At the r2SCANh level, Li7BiSe2 (Ibam, orthorhombic) shows a magnetization M of 0.00 μB per atom.